Calculated properties

| formula | space group | system | method | result |
|---|---|---|---|---|
| hexagonal Cd₃B₂Sn₃C₂ | P6̄m2 | - | DFT (LDA) | electronic DOS in a window of about ±0.2 eV centered on the Fermi energy 0.258 states/eV per atom |
| FeTaO4 | P21/c | +1.2% uniaxial strain along [100] | DFT-PBE | distance from iron to the furthest atom in its first coordination sphere 2.073 angstrom; average strain perpendicular to the loading direction -0.368 % |
| hexagonal MoSeTe | P6̄m2 | biaxially strained by -3% in the (0001) plane | GW (G₀W₀@PBE) | calculated min. direct gap 1.120 eV |
| Co2Ni2GeSi3 | Pm | - | GFN1-xTB (tight binding) | volume per atom 12.9 A^3/atom |
| Sn2Si3Ge5 | R3m | - | SevenNet-l3i5 (machine-learned potential) | stiffness matrix element C44 18.87 GPa |
| orthorhombic nickel germanide | - | ε_[010] = -1%, uniaxial | DFT-PBE | electronic DOS in a window of about ±0.2 eV centered on the Fermi energy 0.300 states/eV per atom; energy difference ΔE with respect to the unstrained lattice 0.463 meV/atom; uniaxial stress σ (positive in tension) -0.937 GPa |
| trigonal ordered CdS₀.₅Te₀.₅ | P3m1 | P3m1 atomic arrangement with 25% mixed pairs | PET-MAD-S 1.6 (machine-learned potential) | volume per atom 30.0 A^3/atom |
| InGaTe2 | - | sheet | PBEsol+D3 | calculated min. direct gap 1.335 eV |